DFT results

formula, symmetry, functional, remark, energy relative to the composition-weighted average of IrBiS and IrAsS in their P213 forms [meV/atom]
BiIr2AsS2, "P2_1, No. 4", MN15, doubtful: it includes the strain energy of another functional's geometry, 68.32